First-principles data

| crystal | symmetry | functional | result |
|---|---|---|---|
| BaMg4Ge3 | P4/mmm, #123 | DFT-r2SCAN | quadrupole coupling size (Mg) 1.17 MHz; highest NQR line (Mg) 0.325 MHz |
| LaRuRhAs2 | I-4m2, #119 | DFT-r2SCAN | quadrupole coupling size (Ru) 2.55 MHz; highest NQR line (Ru) 0.766 MHz; field gradient Vzz (Rh) 2.02 ×10²¹ V/m²; field gradient's asymmetry (Rh) 0.00; field gradient Vzz (As) -2.06 ×10²¹ V/m²; field gradient's asymmetry (As) 0.63 |
| EuPdSi3 | I4mm | DFT-r2SCAN | quadrupole coupling size (Pd) 33.2 MHz; highest NQR line (Pd) 9.95 MHz |
| Sr2BiCuO6 | C2/m, #12 | DFT-r2SCAN | quadrupole coupling size (Bi) 373 MHz; highest NQR line (Bi) 62.1 MHz; field gradient Vzz (Cu) -9.99 ×10²¹ V/m²; field gradient's asymmetry (Cu) 0.05; quadrupole coupling size (Cu) 53.2 MHz; highest NQR line (Cu) 26.6 MHz |
| SrNdCuS3 | Pnma | DFT-r2SCAN | quadrupole coupling size (Cu) 4.67 MHz; highest NQR line (Cu) 2.36 MHz |
| Y5Mg2Ni2 | Cmce | DFT-r2SCAN | quadrupole coupling size (Ni) 8.86 MHz; highest NQR line (Ni) 4.53 MHz |
| Ba(OH)F | Pmn2_1, #31 | DFT-r2SCAN | quadrupole coupling size (O) 7.50 MHz; highest NQR line (O) 2.25 MHz; field gradient Vzz (H) 4.07 ×10²¹ V/m²; field gradient's asymmetry (H) 0.02; quadrupole coupling size (H) 0.282 MHz; highest NQR line (H) 0.212 MHz |
| Ca2IrAl3 | R-3m, #166 | DFT-r2SCAN | quadrupole coupling size (Al) 6.91 MHz; highest NQR line (Al) 2.07 MHz |
| CaIrCu | Imma, #74 | DFT-r2SCAN | quadrupole coupling size (Cu) 35.3 MHz; highest NQR line (Cu) 17.7 MHz |
| Sc2Co5B4 | Fmmm, #69 | DFT-r2SCAN | quadrupole coupling size (B) 0.907 MHz; highest NQR line (B) 0.493 MHz |
| SrIr2CuGa4 | R-3m, #166 | DFT-r2SCAN | quadrupole coupling size (Cu) 1.97 MHz; highest NQR line (Cu) 0.984 MHz |
| ordered Ba0.25Sr0.5Ca0.25S | P2/m, #10 | r2SCAN+rVV10 | quadrupole coupling size (Ca) 0.349 MHz; highest NQR line (Ca) 0.073 MHz |
| BaMgIn | P4/nmm, #129 | DFT-r2SCAN | quadrupole coupling size (Mg) 0.454 MHz; highest NQR line (Mg) 0.136 MHz; field gradient Vzz (In) 2.98 ×10²¹ V/m²; field gradient's asymmetry (In) 0.00; quadrupole coupling size (In) 55.7 MHz; highest NQR line (In) 9.29 MHz |
| LiPuOTe | P4/nmm, #129 | DFT-r2SCAN | quadrupole coupling size (O) 0.654 MHz; highest NQR line (O) 0.195 MHz; field gradient Vzz (Te) 3.26 ×10²¹ V/m²; field gradient's asymmetry (Te) 0.18 |
| BaMg30CoO32 | P4/mmm, #123 | r2SCAN+U | quadrupole coupling size (Co) 130 MHz; highest NQR line (Co) 27.7 MHz |
| Rb3Mn2I2Cl5 | I4/mmm, #139 | r2SCAN+U+rVV10 | quadrupole coupling size (I) 311 MHz; highest NQR line (I) 93.4 MHz |